GaN with dual cation substitution by Mg (16.7%) and Zr (16.7%) in the layered-hexagonal (h-BN-type) phase, layers held planar, on a wurtzite-phase (0001) template at -2% epitaxial strain, single quasirandom Ga32Mg8Zr8N48 supercell by r2SCAN+rVV10 (remark: not checked against measurements) -> relative energy with respect to the wurtzite film 447.4 meV per formula unit
α-Al2O3 [R-3c], Si on Al's site next to interstitial O, charge 0, spin 1/2, about C1 symmetry, nucleus: O with 3 Al at 1.85 to 2.16 Å and 2 O at 1.89 to 2.08 Å, part of the defect and with the most spin by HSE06 hybrid DFT (remark: this charge is never the stable one) -> a_iso(¹⁷O) -74.1 MHz, ¹⁷O dipolar hyperfine coupling T (A∥ = a_iso + 2T) -85.8 MHz, e²qQ/h for ¹⁷O -7.21 MHz, EFG asymmetry parameter η 0.47, integrated spin magnetization in the atom's Voronoi volume 0.486 electrons, s contribution to the site's PAW-sphere spin magnetisation 0.012 electrons
aqueous cleavage of the Si-C bond of SiF3-CH=CH2 (a cluster model of a low-k film, as made or after a plasma) by HF, extra explicit waters: 3, etchant: 1 M, mechanism: associative by LC-ωPBE-D3(BJ)/SMD//B3LYP-D4 (remark: this method missed its lab check) -> Gibbs energy of activation at 25 °C taken as the largest increase from the reactants or any preceding minimum 108.2 kJ/mol, per-bond log10 TST rate (rate in s⁻¹) for 1 M etchant at T = 25 °C -6.2
BP (F-43m) with C on 3.12% of the B sites (1.3×10²¹ cm⁻³), periodic array of neutral dopants, at the undoped r2SCAN lattice, no spin-orbit coupling by TASK on r2SCAN geometries (remark: not checked against measurements) -> Fermi-surface spectral weight of the unfolded band 61 %, C character of the band at the Fermi surface 7.8 %, fraction of the band on the replaced host atom prior to doping, at the Fermi surface 1.2 %
molybdenum [Im-3m], Zr randomly substituted for Mo, c = 3.0/100 per lattice site by r2SCAN on PBEsol geometries -> approximate Mo share of the projected DOS at the Fermi level 98 %, approximate Zr share of the projected DOS at the Fermi level 2 %
α-cristobalite SiO2(101) with 4.9 single silanols per nm², loss peak (mostly the N-C stretch of CH3 bonded to N) in the infrared difference spectrum (after less before, reacting groups only, field normal to the surface, 20 cm-1 line width) of the step O-Hf(NEtMe)(OH)2* + H2O → O-Hf(OH)3* + HNEtMe (earlier: Hf(NEtMe)4 binds at O-H and loses NEtMe as HNEtMe, then H2O replaces the grafted group's NEtMe with OH, releasing HNEtMe (twice)), 1.6 nm² cell by r2SCAN+rVV10 (remark: such values missed their lab check in r2SCAN+rVV10; the product may have lower forms) -> harmonic frequency ω 990 cm-1
Si vacancy near the Al2O3/Si(001) interface, 0.2 Å into the Si from interface 1, the upper (001) face of Si against Al2O3, at a site bonded to 2 O + 2 Si by HSE06 hybrid DFT (remark: one site in one model; one charge is only metastable; includes a wider rearrangement of the stack; the carrier is trapped on other atoms nearby; its rebonding leaves an atom further out short of a bond; this method missed its lab check; includes rebonding) -> mass-weighted displacement ΔQ between charge states 0 and -2 14.8 amu^½ Å
0.25 ML O(hcp)/Ru(0001)-(2×2), Cr atom (bonded to 6 C, and to 3 Ru of the surface) of intact adsorbed Cr(CO)6, adsorbate coverage of 0.99 per nm² by PBEsol ΔSCF on r2SCAN+rVV10 geometries (remark: not checked against measurements; at best metastable, as a reacted form is lower; less sure for a transition metal in a compound) -> work-function-corrected Cr 2p3/2 binding energy shift vs. Cr with 6 bonded C neighbours in Cr(CO)6 vapour (Φ of the adsorbate-free surface added) -1.91 eV
Be-doped AlP (F-43m, 7.6×10²⁰ cm⁻³, 3.12% of Al sites substituted), periodically repeated neutral dopants, lattice constants fixed at the undoped r2SCAN values, no SOC by LAK on r2SCAN geometries (remark: not checked against measurements) -> shift of the valence band maximum on doping, referenced to the host atomic cores 0.100 eV, valence-band-edge spectral weight after doping 98 %, proportion of the VBM wavefunction residing on Be 1.1 %, host-core-aligned shift of the conduction band minimum (CBM) with doping 0.078 eV, unfolded spectral weight of the conduction band minimum 100 %, Be contribution to the conduction band minimum 0.7 %
otherwise adsorbate-free Si(001)(2×1) whose topmost atomic layer is Ge, reaction AsH* → As* + H* (decomposition of an adsorbed fragment; the group's H moves to a surface Ge atom that is two bonds from its site) bridging the two atoms of one dimer (Ge and Ge), 2.36 nm² supercell by HSE06-D3(BJ)//r2SCAN+rVV10 (remark: its k-points omit Γ, so the gap may be too wide; the path was followed in a higher electronic state) -> calculated energy gap of the thin slab including surface states with the products bound to the surface 0.90 eV
initially unpassivated TiN(100) with iodine adsorbed to an areal density of 5.6 atoms/nm², removal of one surface atom as TiI4(g), 0.71 nm² surface cell by r2SCAN+rVV10 (remark: not checked against measurements; an upper bound) -> lowest-energy removal cost among the sites examined, any ligands taken off the surface 5.99 eV
hydroxylated cubic bixbyite In2O3(111) (3.4 bridging OH/nm²), C atom (in C5HF6O2; bonded to 3 F and C; C-F 1.32 to 1.35 Å, C-C 1.55 Å) of reacted hexafluoroacetylacetone (enol) (split into C5HF6O2 (on In) and H (on O)), adsorbate coverage of 0.56 per nm² by r2SCAN on r2SCAN+rVV10 geometries (remark: other products may be lower) -> net Bader charge of the carbon atom in the ground state 1.85 e
indium phosphide, P antisite on the In site complexed with a P antisite on the In site, lowest formation energy configuration for each q by DD-r2SCAN -> (2+/0) transition level above the valence band 1.13 eV, pressure coefficient of ε(+2/0) − E_V 9 meV/GPa, pressure coefficient of the (+2/0) transition level relative to the conduction band, as depth below the CBM 79 meV/GPa
chlorine incorporated in place of oxygen in an amorphous In-Ga-O network (In-to-Ga ratio of 1 to 1), mean across sites by DD-PBE0 (remark: a learned potential made the glass; not checked against measurements; the sites that gave a value needn't be typical) -> Fermi level, counted upwards from the conduction band minimum, at which the ion takes two electrons and parts into a neutral O vacancy and a distant ion (charge +1) 0.29 eV
hydrolytic cleavage of the gallium–nitrogen bond of the GaN model compound Ga(OH)F(H2O)-NHGa(OH)2(H2O) by H3O⁺ in aqueous acid, hydrolysis in 1 M etchant with 3 extra explicit solvent waters by r2SCAN-D4/SMD//B3LYP-D4 (remark: this method missed its lab check; the change with temperature is unreliable; the metal has fewer neighbors than in many solids, so may react far more easily than its film; the metal may hold too few waters; ωB97M-V's barriers on metals are below measured ones; forms with a further bridge, which can be much lower, were left out) -> per-bond log10 TST rate (rate in s⁻¹) for 1 M etchant at T = 80 °C 2.2, per-bond log10 TST rate (rate in s⁻¹) for 1 M etchant at T = 160 °C 4.3
the reactant complex of the gas-phase abstraction Ti(N(CH3)2)2Cl2 + Cl → Ti(CH3NCH2)(N(CH3)2)Cl2 + HCl, doublet by PW6B95-D3(BJ)//ωB97X-D3(BJ) (remark: not checked against measurements) -> ΔH_298 with respect to the isolated reactants -164.2 kJ/mol
amorphous InGaZnO_x (In/Ga/Zn molar ratio 10/1/1), In atom (bonded to 5 O; 3.41 Å from the defect) at interstitial H (charge -1; as a hydroxyl; nearest metals In at 2.4 Å, In at 2.7 Å, In at 2.8 Å, Ga at 2.9 Å and In at 3.4 Å) by r2SCAN meta-GGA (remark: such values missed their lab check, which had only other elements; a learned potential made the glass; the structure isn't a minimum in HSE06; it may ionize in a larger cell; metals trap two of the electrons, and in HSE06 such forms are almost never as stable as charge +1; includes a lasting rearrangement of the glass) -> ¹¹⁵In quadrupolar coupling constant C_Q -188 MHz, EFG asymmetry parameter η 0.63
OH/H-terminated Si(100)-(2×1), one OH and one H per dimer, with the OH groups all on one side of the row, etch step (*Si)2(*SiH)Si(OH) + HBr(g) → (*Si)2(*SiH)SiBr + H2O(g) (HBr replacing OH), 1.18 nm² surface cell by ωB97M-V//r2SCAN+rVV10 with a CCSD(T) cluster correction (remark: not checked against measurements; a proton is already shared or passed in the adsorbed state; the surface is metastable, as it has a lower form) -> reactant adsorption energy before reaction (negative means binding) -0.37 eV
gallium arsenide, Pt atom occupying a Ga lattice site, charge +1, spin 1, about Cs symmetry, nucleus: As with 1 Pt at 2.44 Å and 3 Ga at 2.47 to 2.48 Å, 2.44 Å from the atom with the most spin by HSE06 hybrid DFT (remark: the ground state is unsure; sensitive to the k-mesh; the isotropic part lacks core polarization; in a test radical the isotropic part was over 25% off the all-electron value) -> A_iso(⁷⁵As) 105 MHz, ⁷⁵As anisotropic hyperfine constant b (A∥ = a + 2b) 37.2 MHz
amorphous indium-gallium oxide (2:1 In:Ga), H atom (of a hydroxyl; nearest O at 0.980 and 1.84 Å; its O has In at 2.18 Å (which has 4 O), In at 2.23 Å (6 O), In at 2.32 Å (7 O)) at interstitial H (charge -1; as a hydroxyl; nearest metals In at 2.6 Å, In at 2.8 Å, In at 2.8 Å, In at 2.8 Å and Ga at 2.8 Å) by HSE06 on r2SCAN geometries (remark: such values missed their lab check, which had only other elements; a learned potential made the glass; metals trap two of the electrons, and in HSE06 such forms are almost never as stable as charge +1; includes a lasting rearrangement of the glass) -> ²H NMR quadrupolar coupling parameter C_Q 0.245 MHz, EFG asymmetry parameter η 0.04
ZrCl4/TiO2-terminated tetragonal SrTiO3(001) (clean), adsorbed without dissociation, 0.83/nm² by r2SCAN+rVV10 (remark: not checked against measurements; the real surface's reconstruction is left out) -> adsorption energy, defined as E(adsorbate/surface) − E(surface) − E(free adsorbate) -5.40 eV
WSi2 [I4/mmm], interstitial He, most stable site, He next to 4 Si, He taken from He gas by PBEsol on rescaled r2SCAN geometries (remark: not checked against measurements) -> solution energy E_sol excluding zero-point energy 5.38 eV, E_sol incl. r2SCAN ZPE 5.53 eV
gaseous SiH(NSi2H6), name: (disilylamido)hydridosilicon by G0W0@ωB97X-D3(BJ)//ωB97X-D3(BJ) (remark: not checked against measurements) -> E_B of occupied level 12 (numbered from the HOMO, degenerate levels grouped) 26.2 eV
gas-phase dissociative ionization e⁻ + BCl2(SMe) → BCl2 + SMe⁺ (rearranged) + 2 e⁻ by B2GP-PLYP-D3(BJ)//ωB97X-D3(BJ) (remark: not checked against measurements) -> thermodynamic energy threshold E_thr at 0 K 12.29 eV